Within DFT (r2SCAN), PtCoGeSi in Pmc21 (+5.4% [001]/[100] shear strain) is found to have a DOS near E_F (about ±0.2 eV) of 0.204 states/eV per atom, an E_strain of 13.40 meV per atom and a stress in shear of 5.750 GPa.